Simulation summary

We ran r2SCAN on BaAg6In12 in R-3m and found that its real part of the dielectric constant at a wavelength of 633 nm is -27 and its optical dielectric constant (imaginary part, 633 nm) is 16.